{"formula": "cubic AuCuZnZr", "sg": "F-43m, cubic", "xc": "AM05", "density of states within about 0.2 eV of the Fermi energy [states/eV per atom]": 0.359, "mean magnitude of the group velocity on the Fermi surface [10⁵ m/s]": 5.220}
{"formula": "orthorhombic In4Sr3", "sg": "Immm, orthorhombic", "xc": "optB88-vdW", "density of states within about 0.2 eV of the Fermi energy [states/eV per atom]": 0.519}
{"formula": "Heusler FeCo2Ge", "sg": "Fm-3m", "case": "-0.8% uniaxial strain along [111]", "xc": "LDA", "density of states within about 0.2 eV of the Fermi energy [states/eV per atom]": 1.397, "mean magnitude of the group velocity on the Fermi surface [10⁵ m/s]": 1.873, "spin polarization around the Fermi energy [%]": -70.49, "largest single-site spin moment (m_max) [μ_B]": 2.654}
{"formula": "tetragonal Fe5Li", "sg": "P4/mmm, tetragonal", "xc": "PBEsol+SOC", "density of states within about 0.2 eV of the Fermi energy [states/eV per atom]": 0.831, "largest single-site spin moment (m_max) [μ_B]": 2.526, "magnitude of the largest atomic orbital magnetic moment [μ_B]": 0.056}
{"formula": "Ti2AuB2", "sg": "Cmmm", "xc": "PBEsol", "density of states within about 0.2 eV of the Fermi energy [states/eV per atom]": 0.386, "polycrystalline shear modulus in the Voigt-Reuss-Hill approximation [GPa]": 140.2, "aggregate Young's modulus Y (VRH) [GPa]": 343.9, "Hill-averaged Poisson ratio": 0.227, "polycrystalline longitudinal sound velocity [km s⁻¹]": 6.617, "S-wave velocity of the polycrystalline material [km s⁻¹]": 3.934}
{"formula": "orthorhombic GeSn", "sg": "Imm2, orthorhombic", "xc": "optB88-vdW", "density of states within about 0.2 eV of the Fermi energy [states/eV per atom]": 0.038}
{"formula": "tetragonal FeGa2Te4", "sg": "P-42m, tetragonal", "xc": "optB88-vdW", "remark": "not the ground state", "density of states within about 0.2 eV of the Fermi energy [states/eV per atom]": 0.408, "spin polarization around the Fermi energy [%]": -45.37, "largest single-site spin moment (m_max) [μ_B]": 3.099}
{"formula": "tetragonal Al2LaZn2", "sg": "P4/mmm, tetragonal", "case": "on the lattice of SrZn2Al2", "xc": "optPBE-vdW", "density of states within about 0.2 eV of the Fermi energy [states/eV per atom]": 0.304}
{"formula": "monoclinic HgMgSn2Te4", "sg": "P2/m, monoclinic", "xc": "rVV10", "density of states within about 0.2 eV of the Fermi energy [states/eV per atom]": 0.301}
{"formula": "rhombohedral Au (gold)", "sg": "R-3m, rhombohedral", "xc": "LDA", "density of states within about 0.2 eV of the Fermi energy [states/eV per atom]": 0.290, "mean magnitude of the group velocity on the Fermi surface [10⁵ m/s]": 13.01}
{"formula": "tetragonal CuIrMg4", "sg": "I422, tetragonal", "xc": "vdW-DF3-opt2", "density of states within about 0.2 eV of the Fermi energy [states/eV per atom]": 0.235}
{"formula": "tetragonal P2RhRuSr", "sg": "I-4m2, tetragonal", "xc": "HSE06", "density of states within about 0.2 eV of the Fermi energy [states/eV per atom]": 0.247, "polycrystalline shear modulus in the Voigt-Reuss-Hill approximation [GPa]": 49.59, "aggregate Young's modulus Y (VRH) [GPa]": 127.8, "C11 [GPa]": 250.8, "C12 [GPa]": 96.10, "C13 [GPa]": 50.46}
{"formula": "cubic InNb6Ta", "sg": "Pm-3, cubic", "xc": "HSE06", "density of states within about 0.2 eV of the Fermi energy [states/eV per atom]": 0.657}
{"formula": "cubic Al2PtRh", "sg": "Fm-3m, cubic", "xc": "WC", "density of states within about 0.2 eV of the Fermi energy [states/eV per atom]": 0.636, "mean magnitude of the group velocity on the Fermi surface [10⁵ m/s]": 4.891}
{"formula": "tetragonal BaCuSn3", "sg": "I4mm, tetragonal", "case": "-0.5% biaxial strain in the (100) plane", "xc": "LDA", "density of states within about 0.2 eV of the Fermi energy [states/eV per atom]": 0.291}
{"formula": "A15 V3Pt", "sg": "Pm-3n", "xc": "PBEsol", "density of states within about 0.2 eV of the Fermi energy [states/eV per atom]": 1.424}
{"formula": "rhombohedral MoTa2W4", "sg": "R-3m, rhombohedral", "xc": "HSE06", "density of states within about 0.2 eV of the Fermi energy [states/eV per atom]": 0.330}
{"formula": "rhombohedral AlO3Ti", "sg": "R-3, rhombohedral", "xc": "GAM", "density of states within about 0.2 eV of the Fermi energy [states/eV per atom]": 0.428, "spin polarization around the Fermi energy [%]": 100, "largest single-site spin moment (m_max) [μ_B]": 0.888}
{"formula": "tetragonal AlCuMo2", "sg": "P4/mmm, tetragonal", "case": "on the lattice of Ti2CuAl", "xc": "PBEsol", "density of states within about 0.2 eV of the Fermi energy [states/eV per atom]": 0.534, "mean magnitude of the group velocity on the Fermi surface [10⁵ m/s]": 4.970, "direction-averaged Drude plasma frequency [eV]": 5.686, "ħω_p,ab [eV]": 6.300, "intraband plasma frequency ωp (E ∥ c) [eV]": 4.199, "direction-averaged ρλ [10⁻¹⁶ Ω m²]": 9.604}
{"formula": "tetragonal BaInLa2N", "sg": "P4/mmm, tetragonal", "xc": "MS-B86bl", "density of states within about 0.2 eV of the Fermi energy [states/eV per atom]": 0.719}
{"formula": "rhombohedral Al6AuBa2Cu", "sg": "R-3m, rhombohedral", "xc": "PBEsol", "density of states within about 0.2 eV of the Fermi energy [states/eV per atom]": 0.363, "polycrystalline shear modulus in the Voigt-Reuss-Hill approximation [GPa]": 30.38, "aggregate Young's modulus Y (VRH) [GPa]": 78.16, "C11 [GPa]": 119.4, "C12 [GPa]": 41.54, "C13 [GPa]": 31.57}
{"formula": "FeS", "sg": "P4/nmm", "case": "+2% uniaxial strain along [100], other dimensions held", "xc": "r²SCAN+D3(BJ)", "density of states within about 0.2 eV of the Fermi energy [states/eV per atom]": 0.444, "mean magnitude of the group velocity on the Fermi surface [10⁵ m/s]": 3.545, "E(ε) − E(0) [meV/atom]": 3.254, "uniaxial normal stress (compression negative) [GPa]": 3.371}
{"formula": "NbCu", "sg": "P4/mmm", "case": "on the lattice of NbPt", "xc": "r2SCAN", "density of states within about 0.2 eV of the Fermi energy [states/eV per atom]": 0.914, "mean magnitude of the group velocity on the Fermi surface [10⁵ m/s]": 4.989, "direction-averaged Drude plasma frequency [eV]": 7.025, "ħω_p,ab [eV]": 7.787, "intraband plasma frequency ωp (E ∥ c) [eV]": 5.175, "direction-averaged ρλ [10⁻¹⁶ Ω m²]": 6.235}
{"formula": "3R-tantalum(IV) sulfide", "sg": "R3m, rhombohedral", "case": "-1% biaxial strain in the (0001) plane", "xc": "HSEsol", "density of states within about 0.2 eV of the Fermi energy [states/eV per atom]": 0.599, "mean magnitude of the group velocity on the Fermi surface [10⁵ m/s]": 3.408}